Calculated properties

[WC] PtAl4Si (space group P4/mmm, tetragonal): average DOS within approximately ±0.4 eV of the Fermi level = 0.302 states/eV per atom
[PBEsol] SrHf2N3 (space group C2/m), Cl substituting for N (4-fold site), 1 in 15: average DOS within approximately ±0.4 eV of the Fermi level = 0.256 states/eV per atom
[r2SCAN+SOC] Ti2AlN (space group P63/mmc), Ta substituting for Al, 1 in 8: average DOS within approximately ±0.4 eV of the Fermi level = 0.485 states/eV per atom
[LDA] InGa7P8 (space group Amm2, orthorhombic), neutral In-on-Ga antisite defect (InGa) (site 4 of 4), 32 atoms per supercell: calculated maximum gap around the Fermi energy = 1.127 eV, calculated E_LUMO − E_HOMO = 1.127 eV